{"compound": "half-Heusler TiIrAs", "space_group": "F-43m", "system": "(1 1 0)-oriented surface, 4.2 Å film", "method": "HISS+SOC", "theoretical direct band gap [eV]": 0.697}
{"compound": "Sr2CuO2Br", "space_group": "R-3m", "system": "(11-20)-oriented surface, 8.0 Å film", "method": "HSEsol", "theoretical direct band gap [eV]": 3.056}
{"compound": "CaSn2Te3", "space_group": "P-3m1", "system": "(10-10)-oriented surface, 11.6 Å film", "method": "PBEsol", "theoretical direct band gap [eV]": 0.562}
{"compound": "B4P2AsSb", "space_group": "R3m", "system": "(11-20)-oriented surface, 6.7 Å film", "method": "LDA", "theoretical direct band gap [eV]": 0.672}
{"compound": "RaCoO6At", "space_group": "P312", "system": "(11-20) surface, 5.2 Å film", "method": "r²SCAN", "theoretical direct band gap [eV]": 0.730}
{"compound": "NaH3ZnO3", "space_group": "P4_2bc", "method": "HSE06", "theoretical direct band gap [eV]": 5.182}
{"compound": "NaSnF2Cl", "space_group": "P21/m", "system": "(010) surface, 9.9 Å film", "method": "HISS", "theoretical direct band gap [eV]": 5.234}
{"compound": "Cd2Zn3S2Se3", "space_group": "Imm2", "system": "(1 0 0)-oriented surface, 8.0 Å film", "method": "PBEsol", "theoretical direct band gap [eV]": 1.628}